Crystal	Symmetry	Case	Theory	Result
RbY2TlSe4	P-6m2	-	revPBE0	calculated E_g 3.1 eV
NaKInGaF6	F-43m	shear strain of +4.5% between the [001] and [110] directions	HSE06 hybrid DFT	lowest optical phonon frequency at Γ (imaginary shown as negative) 20.39 cm⁻¹